Simulation summary

| formula | symmetry | system | method | result |
|---|---|---|---|---|
| Pt3Cu8 | C2/m | C_i^{0}, 33-atom host supercell | r2SCAN | density of states within about 0.4 eV of the Fermi energy 0.347 states/eV per atom |
| Ni3AgAl4 | P4/mmm | Fe_Ni (site 1 of 2), site fraction 1/12 | r2SCAN | density of states within about 0.4 eV of the Fermi energy 0.341 states/eV per atom; spin polarization ratio near the Fermi energy 1.44 %; net spin magnetisation per cell 1.675 μ_B; maximum local spin moment 1.583 μ_B |
| Mo3MnGa2C2 | P3m1 | - | HSE06 | density of states within about 0.4 eV of the Fermi energy 0.392 states/eV per atom; spin polarization ratio near the Fermi energy 8.95 %; maximum local spin moment 3.241 μ_B |
| In4Ga3Te6Se | P-1 | v_Te^{0} (next to 2 Ga and 4 In), 28-atom host supercell | r2SCAN+SOC | density of states within about 0.4 eV of the Fermi energy 0.334 states/eV per atom |